DFT results

Task: estimate the r2SCAN meta-GGA result for a (210) slab of orthorhombic ordered Hg0.25Zn0.75S (Pmn21).
Answer: surface energy 0.4 J/m²

Task: estimate the HSE06+D3 result for cubic cadmium telluride (Pa-3).
Answer: bulk modulus in HSE06 46 GPa, shear modulus in HSE06 18 GPa, Young's modulus in HSE06 49 GPa, mean sound speed 1.87 km/s and shear modulus of the softest plane and direction 16.4 GPa
In the lab, CdTe (F-43m) shows a shear modulus of 14.2 GPa and a Young's modulus of 37.3 GPa. In the lab, CdTe (cubic ZnS type, F-43m) shows a bulk modulus of 42 GPa (mean cation polyhedral modulus, equals crystal's by symmetry).

Q: What does diffusion Monte Carlo on cohesion (with LDA's fixed nodes) give for rock-salt barium selenide?
A: The cohesive energy by diffusion Monte Carlo is 4.64 eV per atom.
As measured, it has a cohesive energy of 800 kJ/mol (heats of formation).

Task: estimate the r2SCAN meta-GGA result for the (10-11) surface of HfMn3Co3Ni (R-3m).
Answer: surface energy 2.3 J/m²

Task: estimate the r2SCAN+U+rVV10 result for triclinic Cr2Ru2O11 (P-1).
Answer: bulk modulus 38 GPa

Q: What does r2SCAN+U give for a (310) slab of beta-manganese dioxide (P42/mnm) (remark: may be polar)?
A: The surface energy is 1.6 J/m².

Task: estimate the HSE06 with spin-orbit coupling result for orthorhombic LaIrS3 (Pnma).
Answer: excess of the least direct gap over the band gap by HSE06 with spin-orbit coupling 0.11 eV and narrowing of HSE06's band gap by spin-orbit coupling 0.00 eV

Task: estimate the r2SCAN+rVV10 result for monoclinic Rh3SbTe5 (Cm).
Answer: volume 24 Å³ per atom